## La-doped, O-deficient anatase TiO2 (2 La_Ti + 1 V_O in 24 f.u.), most stable arrangement identified, unstressed, Pmm2 (No. 25), ideal anatase frame with a ≤ b
DFT-LDA results
remark: not checked against measurements; the anatase cell is partly reconstructed; an anion lies between two sites, so this means little; includes local shifts around the defects
mean Ti polar displacement ⟨ua⟩: 0.000 Å
mean polar off-centring of titanium along the b axis: 0.000 Å
mean polar displacement Δ_Ti along c: 0.022 Å

## In2O3 in the amorphous phase, In atom (with a share of the trapped electrons; neighbours O at 2.13, 2.19, 2.28 and 2.61 Å; nearest metal In at 3.04 Å; 1.51 Å from the defect) at an O vacancy (charge 0; the missing O was bonded to 3 In; nearest metals In at 1.5 Å, In at 1.8 Å, In at 3.0 Å, In at 3.6 Å and In at 3.7 Å)
LAK on r2SCAN geometries results
remark: such values missed their lab check, which had only other elements; a learned potential made the glass
¹¹⁵In C_Q: -249 MHz
quadrupolar asymmetry parameter ηQ: 0.38

## reaction SOCl2(g) → SCl2(g) + O(g)
r2SCAN-D4//ωB97X-D3(BJ) results
remark: not checked against measurements
bond cleavage energy at 0 K: 4.68 eV

## aqueous conversion of [Hg(SO4)(H2O)5] (octahedral, singlet, ligand bound by 1 sulfuryl O) to [Hg(SO4)(H2O)3] (seesaw, singlet, ligand bound by 1 sulfuryl O), balanced by liquid water; ligand, in any protonation state: sulfate
r2SCAN-D4/SMD//B3LYP-D4 with no outer waters results
remark: not checked against measurements
standard ΔG at 25 °C: 13.0 kJ mol⁻¹